diamond (carbon), Li interstitial defect, 1 × 10²⁰ cm⁻³ neutral defects, each with 1 unpaired spin by r²SCAN + T-matrix and Boltzmann transport (remark: this method missed its lab check; leaves out scattering by the defect's spin or reorientation) → LTC at 300 K with the defect modelled as massless and altering only the interatomic force constants 1070 W m-1 K-1